Computed values

crystal & space group & theory & lowest optical phonon at the zone centre (negative if imaginary) [cm⁻¹] \\
\hline
rhombohedral Pb5Se4Te & No. 160 & PET-OMat-S (machine-learned potential) & 22.71 \\